{"formula": "Cd1 Se2 Te2 Zn3", "sg": "#8", "case": "+1.2% biaxial strain in the (001) plane", "xc": "PBEsol", "energy relative to the unstrained cell [meV/atom]": 1.779, "mean in-plane stress, positive in tension [GPa]": 0.888}
{"formula": "zinc-blende gallium antimonide", "case": "+2.4% shear strain between [001] and [110]", "xc": "r2SCAN", "energy relative to the unstrained cell [meV/atom]": 2.253, "shear stress [GPa]": 1.043}
{"formula": "F1 Mg1 O2 Sb1", "sg": "#11", "case": "+2% uniaxial strain along [001]", "xc": "LDA", "energy relative to the unstrained cell [meV/atom]": 1.356, "uniaxial stress, positive in tension [GPa]": 1.805}
{"formula": "Cs4 P2 Zn1", "sg": "#166", "case": "+1.6% biaxial strain in the (0001) plane, other dimensions held", "xc": "PBEsol", "energy relative to the unstrained cell [meV/atom]": 2.233, "mean in-plane stress, positive in tension [GPa]": 0.525}
{"formula": "MgCdPt2In2", "sg": "P-4m2", "case": "+1% biaxial strain in the (001) plane", "xc": "HSEsol", "remark": "doubtful", "energy relative to the unstrained cell [meV/atom]": 1.082}
{"formula": "As3 Ga2 In2 P1", "sg": "#156", "case": "+3.6% uniaxial strain along [0001], other dimensions held", "xc": "vdW-DF2", "energy relative to the unstrained cell [meV/atom]": 10.34, "uniaxial stress, positive in tension [GPa]": 3.049}
{"formula": "Mo2 S1 Se7 W2", "sg": "#8", "case": "-1.5% uniaxial strain along [001]", "xc": "r²SCAN+D3(BJ)", "energy relative to the unstrained cell [meV/atom]": 2.757, "uniaxial stress, positive in tension [GPa]": -2.946}
{"formula": "Hg1 Mg1 Te2", "sg": "#115", "case": "+1% biaxial strain in the (001) plane, other dimensions held", "xc": "vdW-DF3-opt1", "energy relative to the unstrained cell [meV/atom]": 1.741, "mean in-plane stress, positive in tension [GPa]": 0.798}
{"formula": "Al2 Mo1 Ni1", "sg": "#225", "case": "+1% biaxial strain in the (001) plane", "xc": "EAM (force field)", "energy relative to the unstrained cell [meV/atom]": -1.216, "mean in-plane stress, positive in tension [GPa]": -1.183}
{"formula": "Bi1 Li1 O1 Se1", "sg": "#129", "case": "-2.25% biaxial strain in the (001) plane, other dimensions held", "xc": "PBEsol", "energy relative to the unstrained cell [meV/atom]": 11.22, "mean in-plane stress, positive in tension [GPa]": -4.823}
{"formula": "B3 N2 P1", "sg": "#119", "case": "-1.6% uniaxial strain along [110]", "xc": "PBEsol", "energy relative to the unstrained cell [meV/atom]": 3.030, "uniaxial stress, positive in tension [GPa]": -7.834}
{"formula": "Al2 Ga1 N3", "sg": "#139", "case": "-1.6% biaxial strain in the (001) plane", "xc": "PBEsol", "energy relative to the unstrained cell [meV/atom]": 6.720, "mean in-plane stress, positive in tension [GPa]": -7.900}
{"formula": "Sc2 Se1 Te2", "sg": "#166", "case": "+0.75% shear strain between [1-100] and [11-20]", "xc": "rVV10", "energy relative to the unstrained cell [meV/atom]": 0.147, "shear stress [GPa]": 0.222}
{"formula": "Ba3Ti2S6", "sg": "I4/mmm", "case": "+0.5% biaxial strain in the (001) plane", "xc": "MACE-MPA-0 (machine-learned potential)", "energy relative to the unstrained cell [meV/atom]": 0.384, "mean in-plane stress, positive in tension [GPa]": 0.471}
{"formula": "GeSi2", "sg": "P-3m1", "case": "+1% biaxial strain in the (0001) plane", "xc": "WC", "energy relative to the unstrained cell [meV/atom]": 2.571, "mean in-plane stress, positive in tension [GPa]": 1.960}
{"formula": "yttrium orthoaluminate", "sg": "#62", "case": "-1.6% biaxial strain in the (001) plane", "xc": "mBEEF", "energy relative to the unstrained cell [meV/atom]": 6.706, "mean in-plane stress, positive in tension [GPa]": -6.337}